Calculated properties

According to DFT-r2SCAN, RbSeO2F (P21/m) (-1.6% biaxial strain in the (001) plane) (remark: doubtful) has a mean electron mass of 1.07 m_e.

At the DFT-HSE06 level, cubic HfRhAgSn intermetallic (F-43m) shows a calculated band gap of 0.00 eV.

According to DFT-r2SCAN, tetragonal WMo2Pt2 intermetallic (I4mm) (keeping the WMo2Co2 lattice) has a density of states within about 0.2 eV of the Fermi level of 0.499 states/eV per atom.

According to DFT-r2SCAN, tetragonal YUBi2 intermetallic (P4/mmm) has a volume of 33.0 Å³/atom.